Computed values

We ran r2SCAN+rVV10 on a Bi-on-Se substitution (next to 1 Mo and 2 W) in W₂TiMoSe₈ in Pmm2, orthorhombic (site fraction 1/16) and found that its density of states N(E) averaged over approximately EF ± 0.4 eV is 0.426 states/eV per atom. When a neutral Sn vacancy defect in ScNiSn in P6̄2m, hexagonal (27 atoms per supercell) is calculated with r2SCAN, the density of states N(E) averaged over approximately EF ± 0.4 eV is 0.466 states/eV per atom. We ran mBEEF on Co2Cu5Al5 in P3m1 and found that its density of states N(E) averaged over approximately EF ± 0.4 eV is 0.381 states/eV per atom, its spin polarisation in the vicinity of the Fermi level is -12.04 % and its maximum site-projected spin moment is 1.425 Bohr magnetons. We ran LDA on Bi substituting for Sn in Ca4SnP in P4/mmm (1 in 4) and found that its density of states N(E) averaged over approximately EF ± 0.4 eV is 0.574 states/eV per atom. We ran PBEsol on the neutral C interstitial in Ca₂Mg₅As₃N₂ in I4/mmm, tetragonal (24 atoms per supercell) and found that its density of states N(E) averaged over approximately EF ± 0.4 eV is 0.052 states/eV per atom. When a neutral Tl vacancy defect in Tl₂WCl₄Br₂ in C2/m, monoclinic (36 atoms per supercell) is calculated with HSE03 (remark: doubtful: the run may have ended in a false, metastable or unconverged electronic or spin state), the density of states N(E) averaged over approximately EF ± 0.4 eV is 0.439 states/eV per atom. When a neutral Ta vacancy defect (site 2 of 2) in Ta₂W₂SSe₇ in P3m1, trigonal (48 atoms per supercell) is calculated with r2SCAN+D3(BJ), the density of states N(E) averaged over approximately EF ± 0.4 eV is 0.299 states/eV per atom. When AgRh₅Se₈ in I4̄m2, tetragonal is calculated with r2SCAN+SOC, the density of states N(E) averaged over approximately EF ± 0.4 eV is 0.520 states/eV per atom.